Formula; Space group; Theory; Remark; Formation energy from the elements [eV atom⁻¹]; experiment
tetragonal InMg3Pd2; P4/mmm; DFT (PBEsol); -; -0.5; -
rhombohedral In3O8ScZn2; R-3m; HSE06 hybrid DFT; -; -1.9; -
monoclinic Ge2Mo3Si4; C2; DFT (PBEsol); -; -0.4; -
tetragonal In2Nb5V; I4/mmm; MACE-MPA-0 (machine-learned potential); -; 0.0; -
rhombohedral PdPt2Se3Te3; R3; DFT-LDA; doubtful: it includes the strain energy of another functional's geometry; -0.4; -
orthorhombic As2MgSi; Pna21; DFT (PBEsol); -; -0.3; -
tetragonal HfRu2Sb2; I4/mmm; PET-MAD-S 1.6 (machine-learned potential); -; 0.1; -
tetragonal GeRb2Te4Zn; I-42m; OFR2; -; -0.6; -
Cd5Se3Te2; Imm2; PET-OMAD-S (machine-learned potential); -; -0.5; -
orthorhombic AuTiZr; Imma; r2SCAN meta-GGA; -; -0.4; -
monoclinic Cd5MgS6; C2/m; SevenNet-0 (machine-learned potential); -; -0.7; -
orthorhombic CdGa2O4; Imma; MACE-MPA-0 (machine-learned potential); -; -1.7; CdGa2O4 (Fd-3m): formation enthalpy = -324.1 kcal/mol (298 K)